## ordered Hf₀.₅Ti₀.₅Si (P2₁/m)
GGA-PBEsol results
volume: 15.7 Å³ per atom

## ordered CdS₀.₇₅Te₀.₂₅ (P3m1)
Stillinger-Weber (force field) results
volume: 26.9 Å³ per atom

## Al₃P₂As (P3m1)
MACE-MPA-0 (machine-learned potential) results
volume: 21.5 Å³ per atom

## Bi₂TiWO₈ (C2)
PET-OMat-S+D3(BJ) (machine-learned potential) results
volume: 12.9 Å³ per atom